Calculated properties

La₃AlO₆ (Cmc2₁, no. 36) / r2SCAN+U / volumetric mass density 5.76 g/cc / decomposition energy (negative if stable) 23 meV/atom
Mg4Rh7P6 (Im-3m) / r²SCAN / volumetric mass density 6.89 g/cc / decomposition energy (negative if stable) -10 meV/atom / atomization energy per atom 4.68 eV atom⁻¹ / N(E_F) 0.26 per eV per atom
Y2CuS (Cmcm) / r²SCAN / volumetric mass density 5.27 g/cc / decomposition energy (negative if stable) -13 meV/atom / atomization energy per atom 5.05 eV atom⁻¹ / N(E_F) 0.50 per eV per atom
C15 ZrMo₂ (Fd-3m, no. 227) / r²SCAN / volumetric mass density 8.60 g/cc / decomposition energy (negative if stable) -107 meV/atom / atomization energy per atom 5.77 eV atom⁻¹ / N(E_F) 0.50 per eV per atom [expt.: density = 8605 kg/m³ (C15 Laves, polycrystal, theoretical density from lattice constant, XRD)]